Simulation summary

## interface between crystalline TiWN2 and amorphous HfSiO4, with 2 O/nm² at the interface
r2SCAN results
remark: a learned potential made the glass; this method failed its lab check
effective work function: 4.653 eV

## Ge (001) with a RhGa overlayer
r2SCAN with HSE06 band edges results
remark: this method failed its lab check
electron injection barrier: 0.57 eV
hole injection barrier: 0.08 eV

## P63mc CdS(10-10) on I4/mmm Nd2O2Te(101)
r2SCAN+rVV10 with HSE06 band edges results
remark: 4f levels left out
band offset VBM(CdS) − VBM(Nd2O2Te): -1.62 eV
band offset CBM(CdS) − CBM(Nd2O2Te): -1.60 eV

## crystalline Ta3Mo on amorphous Al2O3 with 7 O/nm² between them
r2SCAN results
remark: a learned potential made the glass
Φm,vac (separated metal slab): 5.051 eV
ideal work of separation with unrelaxed surfaces: 2.186 J m-2

## interface between crystalline TaAlN2 and amorphous ZrO2
r2SCAN with HSE06 band edges results
remark: a learned potential made the glass; doubtful
hole injection barrier: 4.116 eV

## Pnma Ni2Si(101) on P42/mnm GeO2(100)
r2SCAN+rVV10 results
remark: this method failed a lab check: work of separation
work of separation W_sep: 1.49 J m-2

## Te substituting for Si at the MoSi2(110)/Si(111) interface, 1.95×10¹⁴ per cm²
HSE06 results
remark: a lone dopant may differ; an idealized interface; the same calculation in r2SCAN failed its lab check
electron barrier height: 0.32 eV
hole Schottky barrier height: 0.83 eV

## interface between Co3Ir and amorphous ZrO2
r2SCAN results
remark: a learned potential made the glass; this method failed a lab check: effective work function on HfO₂
effective work function: 4.557 eV